Simulation summary

Compound  Space group  Method  Interband ε2 (0.5 eV)  Interband ε2 (0.75 eV)  Interband ε2 (1 eV)  Interband ε2 (1.25 eV)  Interband ε2 (1.5 eV)  Interband ε2 (2 eV)
BaRhIrCu  R3m  DFT-r2SCAN  36  16  15  15  16  17